Relaxed structures from a DFT study of Si on Hf's site next to Sr on Hf's site in HfO2 (P21/c)

They can include metastable forms, forms that only their symmetry keeps from distorting, and reference structures, such as a clean host or a free molecule. Many lattices were held, and may come from another functional. Learned potentials proposed many of the starting structures, and made any amorphous part.

A supercell with the defect (46 Hf, 96 O, 1 Si and 1 Sr atoms, charge -1, net moment 1 μB), relaxed in HSE06:
144
Lattice="-4.2489 10.3633 -5.2169 4.2489 10.3633 5.2169 11.0918 -5.1816 -5.2374" pbc="T T T"
Si 7.9 4.997 -8.763
O 5.99 6.602 -7.854
O 6.813 3.982 -7.797
O 6.667 9.058 -7.733
O 8.414 5.952 -7.276
O 8.478 0.886 -7.053
O 3.322 6.013 -6.997
O 8.433 11.259 -6.964
Hf 5.083 5.025 -6.772
Hf 5.078 10.153 -6.756
Hf 7.276 7.515 -6.38
Hf 7.32 2.378 -6.299
Hf 2.19 7.562 -6.298
O 3.933 3.436 -6.063
O 9.04 8.563 -6.125
O 8.976 -1.67 -6.013
O 9.021 3.461 -6.036
O -1.183 8.625 -6.021
O 3.91 8.638 -6.025
O 10.617 -3.748 -5.548
O 10.83 1.27 -5.366
O 0.737 11.475 -5.38
O 5.748 1.243 -5.348
O 0.62 6.421 -5.337
O 5.729 6.426 -5.302
O 10.822 6.437 -5.331
O 5.753 11.618 -5.338
O 10.862 11.675 -5.345
O 6.231 3.925 -5.169
O 1.121 9.034 -5.082
O 6.228 9.089 -5.132
O 8.067 6.836 -4.526
O -2.948 11.613 -4.453
O 8.048 1.716 -4.444
O 2.932 6.903 -4.415
O 2.957 12.074 -4.426
O 8.049 12.129 -4.397
Hf 4.658 2.803 -4.17
Hf 9.747 7.976 -4.18
Hf 9.784 13.214 -4.153
Hf 9.782 -2.377 -4.108
Hf 9.768 2.81 -4.149
Hf -0.438 7.934 -4.149
Hf 4.667 7.975 -4.138
Sr -0.731 12.943 -4.056
Hf 4.648 13.172 -4.146
Hf 6.868 0.212 -3.695
Hf 11.972 0.243 -3.693
Hf 1.775 5.389 -3.708
Hf 6.858 5.384 -3.705
Hf 11.975 5.412 -3.704
Hf 1.795 10.566 -3.697
Hf 6.881 10.584 -3.719
Hf 11.963 10.584 -3.707
Hf 6.872 15.769 -3.699
O 3.495 4.326 -3.465
O 8.596 9.496 -3.456
O 8.591 -0.866 -3.413
O 8.588 4.301 -3.426
O -1.687 9.458 -3.445
O 3.49 9.469 -3.409
O 3.465 14.664 -3.42
O 8.612 14.691 -3.41
O 5.299 1.326 -2.752
O 10.394 1.369 -2.72
O 0.187 6.473 -2.74
O 5.304 6.504 -2.715
O 10.414 6.538 -2.74
O 5.329 11.695 -2.746
O 10.422 11.781 -2.721
O 5.303 16.877 -2.737
O 5.785 3.826 -2.558
O 0.309 11.512 -2.57
O 5.784 -1.344 -2.501
O 0.615 3.829 -2.545
O 10.908 3.868 -2.506
O 0.611 8.962 -2.5
O 5.802 9.017 -2.512
O 10.882 9.058 -2.492
O 5.78 14.207 -2.514
O 0.722 14.259 -2.4
O 7.627 6.067 -1.854
O 2.498 0.855 -1.804
O 7.62 0.874 -1.829
O 2.487 6.043 -1.81
O 12.717 6.063 -1.828
O 7.61 11.212 -1.82
O 2.602 11.282 -1.828
O 2.518 16.437 -1.831
Hf 4.213 15.327 -1.554
Hf 4.231 -0.237 -1.54
Hf 4.19 4.896 -1.514
Hf -0.914 4.964 -1.524
Hf 9.325 4.965 -1.542
Hf -0.865 10.141 -1.506
Hf 4.239 10.145 -1.534
Hf 9.317 10.135 -1.53
Hf -0.916 15.346 -1.544
Hf 1.252 2.372 -1.199
Hf 6.411 2.377 -1.074
Hf 11.546 2.394 -1.077
Hf 1.33 7.541 -1.086
Hf 6.413 7.523 -1.084
Hf 11.547 7.576 -1.082
Hf 1.324 12.733 -1.102
Hf 6.452 12.74 -1.106
Hf 1.362 17.899 -1.099
O 2.911 3.441 -0.971
O 8.177 3.453 -0.819
O 13.324 3.464 -0.812
O 8.14 8.629 -0.824
O 3.037 8.653 -0.81
O 3.045 13.837 -0.806
O 4.818 6.436 -0.111
O 9.975 6.433 -0.13
O 4.895 11.616 -0.135
O 5.408 3.953 0.006
O 0.251 3.931 0.108
O 10.478 3.939 0.109
O 0.231 9.126 0.115
O 5.35 9.095 0.121
O 10.436 9.099 0.111
O 0.197 14.299 0.148
O 5.362 14.283 0.091
O 0.292 19.653 0.272
O 7.162 6.857 0.772
O 12.266 6.922 0.805
O 2.012 6.988 0.824
O 2.059 12.082 0.786
O 7.189 12.078 0.788
O 2.074 17.249 0.791
Hf 3.77 13.18 1.042
Hf 3.774 7.982 1.084
Hf 8.87 7.959 1.06
Hf 5.938 5.321 1.501
Hf 6.022 10.571 1.507
O 2.591 4.542 1.832
O 2.615 9.516 1.81
O 7.718 9.47 1.786
O 2.573 14.664 1.803
O 4.452 11.685 2.433
O 4.444 6.535 2.5
O 4.913 9.03 2.759
Hf 3.346 10.148 3.678
